{"formula": "P-3m1 Ag2BaS2(0001) on Pbca HfO2(010)", "xc": "r2SCAN+rVV10", "ideal work of separation (W_sep) [J m-2]": 0.699, "shortest distance across the interface [angstrom]": 2.28, "interfacial dipole [eV]": -0.334}
{"formula": "AuSn(101̄0) deposited on LiPb(101̄1)", "xc": "r2SCAN+rVV10", "ideal work of separation (W_sep) [J m-2]": 1.33, "shortest distance across the interface [angstrom]": 2.70, "contact potential difference Φ(AuSn) − Φ(LiPb) [eV]": 1.57}
{"formula": "Na(100) deposited on YAg(100), coincidence cell 4", "xc": "r2SCAN+rVV10", "ideal work of separation (W_sep) [J m-2]": 1.22, "shortest distance across the interface [angstrom]": 2.97, "contact potential difference Φ(Na) − Φ(YAg) [eV]": -1.37}
{"formula": "Rh(111) in contact with NaTaO₃(120)", "xc": "r2SCAN+rVV10", "remark": "this method failed a lab check: a work of adhesion's change between two substrates", "separation work [J m-2]": 1.20, "adhesion energy Wad (capped at twice the metal's surface energy) [J m-2]": 1.20, "equilibrium wetting angle θeq [°]": 123}
{"formula": "As₂Te₃(100) deposited on Ta₃N₅(001), coincidence cell 2", "xc": "r2SCAN+rVV10", "ideal work of separation (W_sep) [J m-2]": 0.416, "shortest distance across the interface [angstrom]": 2.93, "interfacial dipole [eV]": -0.459}
{"formula": "Ti(0001) on C-ended Ti3AlC(111) (antiperovskite structure)", "xc": "r2SCAN+rVV10", "separation work [J m-2]": 5.15, "adhesion energy Wad (capped at twice the metal's surface energy) [J m-2]": 4.81, "equilibrium wetting angle θeq [°]": 0, "interfacial distance [angstrom]": 1.15}
{"formula": "Cr(110) in contact with LaOBr(001)", "xc": "r2SCAN+rVV10", "remark": "this method failed a lab check: a work of adhesion's change between two substrates", "separation work [J m-2]": 0.590, "adhesion energy Wad (capped at twice the metal's surface energy) [J m-2]": 0.590, "equilibrium wetting angle θeq [°]": 144}
{"formula": "rhombohedral Al₂O₃(011̄2) deposited on NbBO₄(110)", "xc": "r2SCAN+rVV10", "ideal work of separation (W_sep) [J m-2]": 0.977, "shortest distance across the interface [angstrom]": 1.82}
{"formula": "I4/mmm Gd2BiO2(101) on Pm-3m ScAl3(110)", "xc": "r2SCAN+rVV10", "ideal work of separation (W_sep) [J m-2]": 1.41, "shortest distance across the interface [angstrom]": 1.87, "contact potential difference Φ(Gd₂BiO₂) − Φ(ScAl₃) [eV]": 0.462}
{"formula": "SrMg(111) deposited on Ta₃AlC₂(0001)", "xc": "r2SCAN+rVV10", "ideal work of separation (W_sep) [J m-2]": 2.48, "shortest distance across the interface [angstrom]": 2.94, "contact potential difference Φ(SrMg) − Φ(Ta₃AlC₂) [eV]": -2.11}
{"formula": "Ba₂Bi₂O₅(100) deposited on LuNbO₄(110)", "xc": "r2SCAN+rVV10", "ideal work of separation (W_sep) [J m-2]": 0.920, "shortest distance across the interface [angstrom]": 2.13, "interfacial dipole [eV]": -0.317}
{"formula": "NbAs₂(101̄) deposited on Ca₃VN₃(001), coincidence cell 2", "xc": "r2SCAN+rVV10", "remark": "this method failed a lab check: work of separation", "ideal work of separation (W_sep) [J m-2]": 1.41}
{"formula": "Ca₂Si(011) deposited on Cu₂GeS₃(010)", "xc": "r2SCAN+rVV10", "ideal work of separation (W_sep) [J m-2]": 1.71, "shortest distance across the interface [angstrom]": 2.31, "interfacial dipole [eV]": -2.06}
{"formula": "GaGeTe(0001) deposited on InP(111)B", "xc": "r2SCAN+rVV10", "ideal work of separation (W_sep) [J m-2]": 0.346, "shortest distance across the interface [angstrom]": 2.84, "interfacial dipole [eV]": -0.660}
{"formula": "Ag₂SeO₄(111) deposited on BaSnO₃(100), coincidence cell 2", "xc": "r2SCAN+rVV10", "ideal work of separation (W_sep) [J m-2]": 1.15, "shortest distance across the interface [angstrom]": 2.13, "interfacial dipole [eV]": 0.266}
{"formula": "Au(110) deposited on InGaAs₂(100) [zincblende (110)]", "xc": "r2SCAN+rVV10", "remark": "this method failed a lab check: work of separation", "ideal work of separation (W_sep) [J m-2]": 1.51}
{"formula": "rhombohedral GeTe(112̄0) deposited on BaZrO₃(110)", "xc": "r2SCAN+rVV10", "ideal work of separation (W_sep) [J m-2]": 1.16, "shortest distance across the interface [angstrom]": 1.89, "interfacial dipole [eV]": 1.50}
{"formula": "P6/mmm YbSi2(11-20) on P63mc CdSe(10-10)", "xc": "r2SCAN+rVV10", "remark": "this method failed a lab check: work of separation", "ideal work of separation (W_sep) [J m-2]": 0.851}
{"formula": "hexagonal GaN(101̄0) deposited on ZnGeN₂(100)", "xc": "r2SCAN+rVV10", "ideal work of separation (W_sep) [J m-2]": 3.93, "shortest distance across the interface [angstrom]": 1.89, "interfacial dipole [eV]": -0.157}
{"formula": "Ba₂ZrS₄(001) deposited on KI(100)", "xc": "r2SCAN+rVV10", "ideal work of separation (W_sep) [J m-2]": 0.561, "shortest distance across the interface [angstrom]": 3.08, "interfacial dipole [eV]": 0.277}
{"formula": "Ba₃P₁₄(010) deposited on NaF(100)", "xc": "r2SCAN+rVV10", "ideal work of separation (W_sep) [J m-2]": 0.232, "shortest distance across the interface [angstrom]": 2.59, "interfacial dipole [eV]": 1.43}
{"formula": "CaO(100) deposited on BaTe(100), coincidence cell 2", "xc": "r2SCAN+rVV10", "ideal work of separation (W_sep) [J m-2]": 0.421, "shortest distance across the interface [angstrom]": 2.86, "interfacial dipole [eV]": -0.779}
{"formula": "SiC(110) (F4̄3m) deposited on tetragonal GeO₂(110)", "xc": "r2SCAN+rVV10", "ideal work of separation (W_sep) [J m-2]": 1.05, "shortest distance across the interface [angstrom]": 1.75, "interfacial dipole [eV]": -0.650}
{"formula": "AgAlSe₂(101) deposited on rhombohedral InSe(0001)", "xc": "r2SCAN+rVV10", "ideal work of separation (W_sep) [J m-2]": 0.217, "shortest distance across the interface [angstrom]": 2.90, "interfacial dipole [eV]": 0.276}